Simulation summary

hybrid DFT (HSE06) predicts that an O vacancy in the near-interface region of amorphous Al2O3 on (001)-oriented bixbyite In2O3 (4.1 Å into the amorphous Al2O3 from interface 2, at a site bonded to 3 Al) (remark: one site in one model; one charge is only metastable; a nearby site is lower; a lower state of another sort isn't counted; not converged with the cell's size; a lower structure may be missing; this method missed its lab check) has an E_t − E_v (+2/0), a-Al2O3 of 4.01 eV and a trap depth below the conduction band of amorphous Al2O3, +2/0 transition of 1.43 eV.
HSE06+D3(BJ) predicts that a near-interfacial H_i defect in the a-Al2O3/single-layer MoS2 heterostructure (0.3 Å into the monolayer MoS2 from interface 2, bonded to 1 O at charge +1, bonded to 1 S at charge -1) (remark: one site in one model; one charge is only metastable; includes a wider rearrangement of the stack; its depth differs with its charge; this method missed its lab check) has an E_t − E_v (+1/-1), a-Al2O3 of 4.65 eV and a trap depth below the conduction band of amorphous Al2O3, +1/-1 transition of 0.79 eV.
hybrid DFT (HSE06) predicts that interstitial O near the a-Al2O3/a-SiO2 interface (2.0 Å into the amorphous Al2O3 from interface 1, bonded to 3 Al at charge +2, bonded to 4 Al at charge -2) (remark: one site in one model; one charge is only metastable; the glass itself may hold the carrier; includes a wider rearrangement of the stack; the defect moves or rebonds away from this site; not converged with the cell's size; this method missed its lab check) has an E_t − E_v (+2/+1), a-Al2O3 of -0.39 eV, a trap depth below the conduction band of amorphous Al2O3, +2/+1 transition of 5.82 eV, an E_t − E_v (+2/+1), a-SiO2 of 0.13 eV and a trap depth below the conduction band of amorphous SiO2, +2/+1 transition of 7.34 eV.
hybrid DFT (HSE06) predicts that interstitial hydrogen near the interface between Al2O3 and Ge(001) (7.0 Å into the Ge from interface 2, the lower (001) face of Ge against Al2O3, bonded to 2 Ge at charge +1, bonded to 1 Ge at charge -1) (remark: one site in one model; a metastable level; this method missed its lab check) has an E_t − E_v (0/-1), a-Al2O3 of 2.34 eV and a trap depth below the conduction band of amorphous Al2O3, 0/-1 transition of 3.10 eV.